[r2SCAN ΔSCF on r2SCAN+rVV10 geometries] a-InGaZnO4 (6.9 OH/nm²), N atom (bonded to 2 C and Hf, and to Ga of the surface) of intact adsorbed Hf(NEtMe)4, adsorbed at a surface density of 0.43 × 10¹⁴ per cm² (remark: not checked against measurements; one small patch, and a learned potential made the glass; the surface is metastable, as it has a lower form; at best metastable, as a reacted form is lower): change in N 1s binding energy from its value for N bonded to 2 C and one Hf in tetrakis(ethylmethylamido)hafnium(IV) vapour = 0.51 eV, initial-state N 1s binding energy shift with respect to N bound to 2 C and Hf in gaseous TEMAH = 1.34 eV, N 1s final-state shift vs. N bonded to 2 C and Hf in TEMAHf vapor = -0.83 eV
[r2SCAN-D4//ωB97X-D3(BJ)] gaseous CoCp(CO)(OH2)⁺, doublet, cation of: aqua(carbonyl)(cyclopentadienyl)cobalt: electronic energy of the quartet relative to the doublet = 0.79 eV